Computed values

- BiTeI/BiTeCl bilayer: r2SCAN+rVV10 interface dipole energy -0.002 eV
- film of hexagonal InN (0001)A on tetragonal TlInTe₂ (110): r2SCAN+rVV10 interface dipole potential 0.51 eV
- film of orthorhombic Nb₂C (100) on orthorhombic BiTaO₄ (100): r2SCAN+rVV10 interface dipole potential -0.69 eV
- film of orthorhombic Ag₃Sn (100) on hexagonal SrTa₄O₁₁ (112̄0): r2SCAN+rVV10 interface dipole potential 0.33 eV
- Fd-3m Ge(110) on P41212 MgAs4(100): r2SCAN+rVV10 interface dipole potential 0.24 eV
- film of face-centered cubic Au (111) on orthorhombic InPO₄ (011): r2SCAN+rVV10 interface dipole potential -1.09 eV
- C2/m Ni3Sn4(100) on R-3c Ga2O3(01-12): r2SCAN+rVV10 interface dipole potential -0.18 eV
- I-42m Cu2HgSiTe4(110) on R3m Sb2TeSe2(0001): r2SCAN+rVV10 interface dipole potential 0.57 eV
- Pbca HfO2(010) on P-31m BaSb2O6(10-11): r2SCAN+rVV10 interface dipole potential 1.10 eV
- film of tetragonal TaP (001) on monoclinic Ba₃As₁₄ (010): r2SCAN+rVV10 interface dipole potential -0.61 eV
- I41md NbAs(001) on F-43m ErAuSn(100): r2SCAN+rVV10 interface dipole potential 0.48 eV